wurtzite AlN (No. 186), Ca_Al-V_N associate, charge -1, spin 1/2, about C1 symmetry, nucleus: N with 4 Al at 1.86 to 1.91 Å, 4.91 Å from the atom with the most spin by r2SCAN on HSE06 geometries (remark: in a test radical the isotropic part was over 25% off the all-electron value) => isotropic hyperfine parameter A_iso of ¹⁴N 24.9 MHz, ¹⁴N anisotropic hyperfine constant b (A∥ = a + 2b) 2.40 MHz